Simulation summary

crystal & system & functional & remark & dissociation energy at 0 K [eV] \\
\hline
gas-phase dissociation GaMe2(NHMe) → GaMe2 + NHMe & - & CCSD(T)//ωB97X-D3(BJ) & not checked against measurements & 3.79 \\
gas-phase dissociation tBuNHNH2 → (CH3)3CNNH2 + H & parent molecule: tert-butylhydrazine & CCSD(T)//ωB97X-D3(BJ) & not checked against measurements & 3.40 \\
gas-phase dissociation ZnCl(dmae) → Zn(dmae) + Cl & dmae: 2-dimethylaminoethoxo & B2GP-PLYP-D3(BJ)//ωB97X-D3(BJ) & not checked against measurements & 4.66 \\
gas-phase dissociation BMe2(CH2tBu) → BMe(CH2tBu) + CH3 & - & r2SCAN-D4//ωB97X-D3(BJ) & not checked against measurements & 3.94 \\